Calculated properties

Q: What does r²SCAN+rVV10 give for a surface O atom (bonded to 3 Si; 3.7 Å below the adsorbate-free surface's top heavy atom) beside reacted SiHCl3 (split into Cl3Si (on O) and H (on Si)) on amorphous SiO2 after drying, with 1.4 free OH/nm² and exposed, strained Si centers (0.69 nm⁻² coverage) (remark: one small patch, and a learned potential made the glass; the surface is metastable, as it has a lower form; other products may be lower)?
A: The min. O-Si bond distance is 1.71 Å and the largest bonded O–Si distance is 2.02 Å.